DFT results

Crystal & Symmetry & Case & Theory & Remark & Result \\
\hline
CsCl-type LuPd & Pm-3m & r2SCAN structure & PBEsol + Boltzmann transport with a constant mean free path & the same calculation in r2SCAN missed its lab check & ordinary R$_{H}$ at 295 K (low-field limit, negative if electron-like) -0.791 ×10⁻¹⁰ m³/C \\
a 3-atom Cu cluster on TiN(111), with a full layer of F in the places of the next N & - & lowest form found, unreacted with the surface & RPBE & the same calculation in r2SCAN+rVV10 missed its lab check; a cluster changed between flat and heaped in this method; an idealized termination & energy released per atom when isolated adatoms aggregate into the cluster (positive if exothermic) 1.20 eV; dissociation energy for loss of one atom as an isolated adatom 1.53 eV; energy per atom relative to the bulk metal 1.83 eV; per-atom atomisation energy of the adsorbed cluster into gas-phase atoms, leaving the clean slab 1.21 eV \\